Calculated properties

crystal	symmetry	functional	result
LuAl3(BO3)4	R32	r2SCAN meta-GGA	magnetization M 0.00 μ_B/atom
cubic Rb₂MnGeCl₆	No. 225	HSE06 hybrid DFT	spin-alignment-induced bandgap narrowing in HSE06 0.63 eV; HSE06 energy gap of the FM spin configuration 2.84 eV